Calculated properties

- oxide argyrodite Li6O(PO4)Br, (551) slab: r2SCAN meta-GGA surface formation energy 0.70 J m-2
- CsNaZn3O4 [Cm], (010) surface: r2SCAN meta-GGA surface formation energy 0.69 J m-2
- TiNiPt6 [P4/mmm], (001) surface: r2SCAN meta-GGA surface formation energy 2.09 J m-2
- Mn-Ga-Al compound Mn3Ga2Al2 [C2/m], (112) slab: r2SCAN meta-GGA surface formation energy 1.14 J m-2
- V8Co [I4/mmm], (100) surface: r2SCAN meta-GGA surface formation energy 2.71 J m-2
- Mo-Pd compound MoPd8 [I4/mmm], (411) slab: r2SCAN meta-GGA surface formation energy 1.81 J m-2
- wolframite-type ScNbO4 [P2/c], (11-1) surface: r2SCAN meta-GGA surface formation energy 1.06 J m-2
- HfV2O7 [Pa-3], (100) surface: r2SCAN+U surface formation energy 0.56 J m-2
- manganese iron phosphide MnFeP2 [Pmc21], (102) slab: r2SCAN meta-GGA surface formation energy 1.39 J m-2
- hafnium carbodiimide (Hf(CN2)2) [Pbcn], (001) slab: r2SCAN+rVV10 surface formation energy 0.66 J m-2
- K2ZrGe2O7 [C2/c], (001) slab: r2SCAN meta-GGA surface formation energy 1.04 J m-2
- stannite-type copper zinc germanium sulfide, (001) slab: r2SCAN meta-GGA surface formation energy 0.49 J m-2
- HgCd2Te2Se [Cmc21], (100) surface: r2SCAN+rVV10 surface formation energy 0.31 J m-2
- Y-Zn-In compound Y3ZnIn2 [P4/mmm], (111) slab: r2SCAN meta-GGA surface formation energy 1.14 J m-2
- calcium nitride (Ca3N2) [R-3c], (01-12) slab: r2SCAN meta-GGA surface formation energy 0.91 J m-2
- copper scandium selenide CuScSe2 [C2/m], (100) slab: r2SCAN+rVV10 surface formation energy 0.48 J m-2
- L10 MnPd [P4/mmm], (110) surface: r2SCAN meta-GGA surface formation energy 1.76 J m-2
- Sr2NdRuO6 [P21/c], (111) surface: r2SCAN meta-GGA surface formation energy 1.09 J m-2
- rubidium lithium manganese hydride Rb2LiMnH6 [P-3m1], (21-30) slab: r2SCAN meta-GGA surface formation energy 0.32 J m-2
- Ba3CaO4 [Amm2], (010) surface: r2SCAN meta-GGA surface formation energy 0.57 J m-2
- Fe-Co compound Fe13Co2 [C2/m], (201) slab: r2SCAN meta-GGA surface formation energy 2.71 J m-2
- bismuth oxysulfide (Bi2O2S) [Pnnm], (110) slab: r2SCAN meta-GGA (remark: perhaps lowered by a distortion) surface formation energy 0.56 J m-2
- Heusler Co2MnSn, (311) slab: DFT (PBEsol) surface formation energy 2.16 J m-2
- molybdenum cobalt phosphide MoCoP [Pnma], (112) slab: r2SCAN meta-GGA surface formation energy 2.07 J m-2